{"formula": "rhombohedral TeO3", "sg": "R-3c", "case": "substitutional Pt impurity at the Te site (Pt_Te), substitution level 1/8", "xc": "optB88-vdW", "total spin moment ms of the cell [Bohr magnetons]": 1.911, "largest atomic spin magnetic moment [Bohr magnetons]": 0.511}
{"formula": "orthorhombic Sr4RuGaO8", "sg": "Cmmm", "case": "neutral vacant Sr site (Va_Sr) (site 2 of 2), periodic cell with 28 atoms", "xc": "PBE0-1/3", "remark": "not the ground state", "total spin moment ms of the cell [Bohr magnetons]": 4}
{"formula": "monoclinic Tl2CuAsO4", "sg": "P21", "case": "neutral vacant Tl site (Va_Tl) (4-fold site), periodic cell with 32 atoms", "xc": "DFT (r2SCAN)", "total spin moment ms of the cell [Bohr magnetons]": 1, "largest atomic spin magnetic moment [Bohr magnetons]": 0.223}
{"formula": "monoclinic MnVSe3", "sg": "Pm", "case": "neutral vacant Mn site (Va_Mn), periodic cell with 30 atoms", "xc": "hybrid DFT (HSE06)", "remark": "doubtful: the cells may be in different spin or electronic states, so their differences needn't come from the stated change", "total spin moment ms of the cell [Bohr magnetons]": 3.213}